According to HSE06//r2SCAN+rVV10, the reaction HCl(g) → HCl(surface, split or whole) on HCl-covered InP(110) (8.2 HCl/nm², initially bare) (A = 1.47 nm² per surface cell) (remark: r2SCAN+rVV10 missed its lab check on metals; a rebuilt layer, which a real surface needn't reach) has a mean reaction energy (from 6.1 per nm² up to this coverage) of -0.61 eV.
According to HSE06-D3(BJ) on r2SCAN+rVV10 geometries, one C atom on free-standing graphene with a divacancy whose 4 rim atoms are replaced by N and O in turn (remark: r2SCAN+rVV10 missed the one such barrier measured; changing places with one of the sheet's atoms may be far easier; partly strain, at r2SCAN+rVV10's lattice constant) has an energy relative to the free atom (at the transition state for passing through) of -2.09 eV and an energy relative to an adatom on the pristine sheet (at the transition state for passing through) of -1.12 eV.
According to r2SCAN ΔSCF on r2SCAN+rVV10 geometries, a C atom (bonded to 2 H, C and S) of intact adsorbed EtSH on uncovered (111) face of platinum (adsorption density 0.94 nm⁻²) (remark: its lab check passed, but had no case like this) has a core-level C 1s binding energy (from the Fermi level, calibrated to one measured line) of 284.89 eV.
According to ωB97M-V//ωB97X-D3(BJ), Co(acac)2 + O → Co(CH3C(O)CHC(CH2)O)(acac) + OH in the gas phase (acac: acetylacetonate) (remark: this method missed its lab check on activation energies) has an activation enthalpy at 298 K (from separated reactants, sextet path) of 19.7 kJ/mol.
At the HSE level, Ga vacancy (V_Ga) near the heterojunction of pseudomorphic Al0.25Ga0.75N with GaN(0001) (interface 1: Ga-polar GaN(0001) against Al0.25Ga0.75N, site 3.6 Å into GaN with 4 N neighbours) (remark: one site in one model; the defect moves or rebonds away from this site) shows a net spin moment (charge state +3) of 0.00 μB and a shortest distance across the vacancy, N-N (charge state +3) of 1.26 Å.
According to r²SCAN, an O atom (bonded to 2 In, 1 Ga and 1 Zn; 2.89 Å from the defect) at an O vacancy with one H 2.8 Å away (charge -1; as H on metal; the missing O was bonded to 2 Ga and 2 Zn; the metals nearest to the vacant site are Ga at 1.5 Å, Ga at 1.6 Å, Zn at 2.5 Å, Zn at 2.8 Å and Ga at 3.6 Å) in a-InGaZnO4 (low density, 5.24 g/cc) (remark: such values missed their lab check; a learned potential made the glass; metals trap two of the electrons, and in HSE06 such forms are almost never as stable as charge +1) has a quadrupole coupling C_Q of ¹⁷O of -2.04 MHz and a field-gradient asymmetry η of 0.66.
According to optB88-vdW//rev-vdW-DF2, HI* dissociation to H* + I* on Si-precovered (9.8 nm⁻²) Si-terminated NbSi2(10-12) (lateral cell area: 1.53 nm²) (remark: the same calculation in rev-vdW-DF2 missed its lab check on clean surfaces' barriers; no saddle, as the path falls straight to the products; the top lies below the separated reactants or products) has an energy of the proposed path's top above the separately adsorbed products of 1.57 eV and an energy of the proposed path's top relative to the gas-phase reactant of -0.45 eV.
According to rev-vdW-DF2, the decomposition of H2O* into OH* and H* over Ir(111) with MeCp preadsorbed at 1.9 × 10¹⁴ cm⁻² (lateral cell area: 1.61 nm²) (remark: this method missed its lab check on clean surfaces' barriers) has an activation barrier from the adsorbed reactant of 0.70 eV and a reverse activation barrier from the separately adsorbed products of 0.59 eV.
At the LDA level, Pb-substituted perovskite CaTiO3 (1 Pb on Ca sites per 8 formula units) (no residual stress, S.G. Pm, a ≤ b ≤ c in the pseudocubic frame) (remark: the same calculation in PBEsol on the r2SCAN+rVV10 structure missed its lab check) shows an optical permittivity along a of 6.59, an optical permittivity along b of 6.58 and an optical permittivity along c of 6.53.
According to transition-state theory on HSE06-D3(BJ)//r2SCAN+rVV10 with a CCSD(T) cluster correction, the reaction O-SiH(NMe2)2* + H2O → O-Si(NMe2)2(OH)* + H2 (co-reactant's ligand exchange; following O-H* + SiH(NMe2)3 → O-SiH(NMe2)2* + HNMe2; the grafted Si is bonded to one O of the surface) on α-cristobalite SiO2(101) with 4.9 single silanols per nm² (1.63 nm² cell) (remark: r2SCAN+rVV10 missed its lab check on barriers; a higher saddle may lie on the way) has a log10 of the rate constant of crossing the barrier in s⁻¹ (from the adsorbed state, 300 °C) of -4.6 and a log10 of the rate constant of crossing the barrier in s⁻¹ (from the adsorbed state, 400 °C) of -2.2.
At the B3LYP-D4/C-PCM with 12 explicit outer waters level, the [Fe(C5H11NO2S)(OH)(H2O)4]2+ cation in aqueous media (octahedral, sextet, ligand bound by 1 carboxyl O, protonated at amine N; ligand, in any protonation state: L-methioninate) shows a mean bond length from Fe to the ligand's carboxyl O of 2.023 Å, a mean bond length from Fe to hydroxide of 1.899 Å, a mean bond length from Fe to water of 2.092 Å, a number of hydrogen bonds donated to the outer waters of 10 and a number of hydrogen bonds accepted from the outer waters of 3.
At the HISS level, an N DB with two Si back bonds near the Si3N4/GaN interfaces on the polar faces (2.4 Å into the amorphous Si3N4 from interface 2, the N face, (000-1), of GaN against Si3N4, total charge 0, reaction: N• + H2 → N-H + H) (remark: one path at one site in one model; not checked against measurements) shows a reaction energy from separated reactants to separated products of 0.23 eV.
According to r²SCAN, an O atom (bonded to 2 In, 1 Ga and 1 Zn; 2.91 Å from the defect) at interstitial H (charge -1; as a hydroxyl; nearest metals In at 2.6 Å, In at 2.7 Å, In at 2.7 Å, In at 2.7 Å and In at 2.7 Å) in amorphous In-Ga-Zn-O (In:Ga:Zn = 4:1:1) (remark: such values missed their lab check; a learned potential made the glass; the structure isn't a minimum in HSE06; it may ionize in a larger cell; metals trap two of the electrons, and in HSE06 such forms are almost never as stable as charge +1) has a quadrupole coupling C_Q of ¹⁷O of -2.58 MHz and a field-gradient asymmetry η of 0.71.
At the CCSD(T)//ωB97X-D3(BJ) level, the gas-phase formation of In(CH3O)3 and HCl from In(CH3O)2Cl and CH3OH by protonolysis shows a reaction enthalpy at 298 K of 87.5 kJ/mol.
At the HSE level, the Al_Si–N_O pair in sinoite (disilicon dinitride oxide) (ground-state configuration in each charge state) (remark: the pair may not be bound; not checked against measurements) shows a transition level above valence band (0/-1) of 1.47 eV, a pressure coefficient of the transition level's height above the valence band (0/-1) of 5 meV/GPa and a pressure coefficient of the transition level's depth below the conduction band (0/-1) of 53 meV/GPa.
At the r2SCAN+rVV10 level, an uncharged 180-degree domain wall in monolayer SnGeS2 with the SnS structure (Sn and S below, Ge and S above) (initial guess with the wall lying between two rows, two walls every 6 cells) (remark: not checked against measurements; the wall may be at a saddle, and functionals differ widely) shows a wall energy (negative if stripes are preferred) of 120.50 meV/Å and a peak polar displacement between the walls as a share of the uniform layer's of 1.03.
At the r²SCAN level, a Ga atom (bonded to 4 O at 1.83 to 1.89 Å) in a-Ga-Zn-O (cation ratio Ga:Zn = 5:1) (undefected host, quenched structure no. 8) (remark: such values missed their lab check; a learned potential made the glass) shows a quadrupole coupling C_Q of ⁷¹Ga of -8.0 MHz and a field-gradient asymmetry η of 0.48.
At the RPBE level, a 4-atom Sb cluster on Ru(0001), with a quarter layer of O in hcp hollows (2×2) (lowest form found, unreacted with the surface) (remark: the same calculation in r2SCAN+rVV10 missed its lab check) shows a binding energy per atom against isolated adatoms (positive if bound) of -0.26 eV, an energy to detach one atom as an isolated adatom of -0.73 eV and a binding energy per atom against free atoms (positive if bound) of 3.06 eV.
According to HSE, a Sb_Ga center in β-gallium oxide (Ga site with 6 O ligands, mean bond length 2.00 Å, net spin moment 0 μB when the charge is +2 and 1 μB when it is +1) (remark: one charge is never the lowest (negative U)) has a mass-weighted displacement ΔQ between the charge states (+2/+1) of 1.85 amu^½ Å and a largest displacement of an atom between the charge states (+2/+1) of 0.14 Å.
According to RPBE on r2SCAN geometries, Cd diffusing by the vacancy mechanism in TiN (titanium nitride) [Fm-3m] (substituting for N, as a complex with a vacant N site) (remark: the same calculation in r2SCAN missed its lab check) has an activation energy of diffusion at a fixed vacancy concentration of 2.89 eV.
According to r2SCAN with HSE06 band edges, a Sr_In center in bixbyite indium oxide [Ia-3] (Wyckoff 8a site, 6-fold coordinated by O, mean neighbour distance 2.18 Å) (remark: a further charge may be stable; this method missed its lab check) has a highest stable charge of 1 e and a lowest stable charge of -1 e.
At the rev-vdW-DF2 level, the decomposition Al(C2H5)2I* → Al(C2H5)I* + C2H5* on θ-CuAl2(101) with Al/Cu termination (remark: this method missed its lab check; the barrier may be far too high, as the path may not begin at the reactant's lowest pose; no saddle was found on the path) shows an energy of the proposed path's top relative to the gas-phase reactant of -1.19 eV.
At the r2SCAN+rVV10 level, a neutral In atom on Si's site in clean Si(001)-(2×1) under −3.0% biaxial strain (lateral cell area of 2.22 nm²) (remark: this method missed its lab check; includes a rearrangement of the surface; may include the trapping of the dopant's carrier) shows a segregation energy from the ninth atomic layer to the fourth atomic layer (under a dimer row) (negative if favourable) of -0.44 eV.
According to HSE, the Cd_Ga–Ge_Ga pair in wurtzite gallium nitride (ground-state configuration in each charge state) (remark: not checked against measurements) has a change in formation energy at a hydrostatic volume change of -1.5% (charge +1, Fermi level at the valence band top) of 141 meV, a change in formation energy at a hydrostatic volume change of +1.5% (charge +1, Fermi level at the valence band top) of -138 meV, a change in formation energy at -2% biaxial strain in the (001) plane (charge +1, Fermi level at the valence band top) of 293 meV, a change in formation energy at +2% biaxial strain in the (001) plane (charge +1, Fermi level at the valence band top) of -194 meV, a change in formation energy at -1% strain under uniaxial stress along [100] in the most favourable orientation (charge +1, Fermi level at the valence band top) of 56 meV and a change in formation energy at +1% strain under uniaxial stress along [100] in the most favourable orientation (charge +1, Fermi level at the valence band top) of -52 meV.
According to GGA-PBEsol, diffusion of the interstitial B along the (211) twin boundary in C11b WSi2 (remark: not checked against measurements; some host atoms leave their sites in the lowest form) has a segregation energy from the same defect in bulk WSi2 (negative if bound) of -1.55 eV.
According to GGA-PBEsol, ZrO2 [P21/c] (baddeleyite structure, axes a < b < c, β = 99°, in shear on (110) along [001], other stresses relaxed) (remark: the same calculation in r2SCAN missed its lab check; the crystal gives way abruptly) has an ideal shear strength (first peak of the true stress) of 11.4 GPa.
According to r²SCAN, a Zn atom (bonded to 4 O; 3.08 Å from the defect) at an O vacancy holding one H (charge -1; as H on metal; the missing O was bonded to 1 In and 3 Zn; nearest metals Zn at 1.6 Å, Zn at 1.9 Å, In at 2.1 Å, Zn at 2.5 Å and Zn at 3.1 Å) in amorphous In-Zn oxide (In:Zn = 1:5) (remark: such values missed their lab check; a learned potential made the glass; it may ionize in a larger cell; metals trap two of the electrons, and in HSE06 such forms are almost never as stable as charge +1) has a quadrupole coupling C_Q of ⁶⁷Zn of 19.4 MHz and a field-gradient asymmetry η of 0.57.
At the HISS level, a Rh_Hf center in HfZrO4 (HZO) [Pc] (net spin moment: 1 μB for charge -2, 0 μB for charge -3, metastable defect configuration for charge -2) (remark: such values missed their lab check) shows an emission width at 0 K (electron capture at charge -2) of 0.53 eV.
According to harmonic transition-state theory on rev-vdW-DF2, the reaction Ni(dmap)2* → Ni(CH3N(CH3)CHCH(CH3)O)(dmap)* + H* on Ni/Si-terminated NiSi(111) precovered with 3.9 I per nm² (1.54 nm² cell, dmap: 1-dimethylamino-2-propoxide) (remark: this method missed its lab check on clean surfaces' barriers; the barrier may be far too high, as the path may not begin at the reactant's lowest pose; the layer rearranges into a higher form than its reference, and a lower one may exist; may be too fast, as any rise to the separated fragments isn't counted) has a log10 of the forward rate constant in s⁻¹ (200 °C) of -11.3, a log10 of the forward rate constant in s⁻¹ (300 °C) of -7.2 and a log10 of the forward rate constant in s⁻¹ (400 °C) of -4.3.
At the GGA-PBEsol level, CoFe (equiatomic iron-cobalt) [Pm-3m] (under uniaxial tension along [100], all other stress components relaxed) shows a strain energy (at 1% tensile strain) of 0.6 meV/atom, a strain energy (at 2.5% tensile strain) of 3.2 meV/atom, a strain energy (at 5% tensile strain) of 11.9 meV/atom, a strain energy (at 7.5% tensile strain) of 24.7 meV/atom, a strain energy (at 10% tensile strain) of 40.0 meV/atom and a strain energy (at 11.2% tensile strain) of 48.0 meV/atom.
According to HISS, an As dangling bond with mixed Al/Ga/In back bonds (one of each) near the As-terminated In0.5Ga0.5As(001)/Al2O3 interface (1.1 Å into the In0.5Ga0.5As from interface 1, the upper As-terminated (001) face of In0.5Ga0.5As against Al2O3, total charge 0, reaction: As-H + H′2 → As-H′ + HH′) (remark: one path at one site in one model; an end point may not be fully relaxed; not checked against measurements) has a reaction energy (final less initial state) of 0.00 eV.
According to PBE0-D3(BJ)//ωB97X-D3(BJ), the reactant complex of the gas-phase protolysis WH2Cp2 + CH3C(O)OH → WH(CH3C(O)O)Cp2 + H2 (spin singlet) (remark: not checked against measurements) has an enthalpy at 298 K relative to the separated reactants of -39.8 kJ/mol.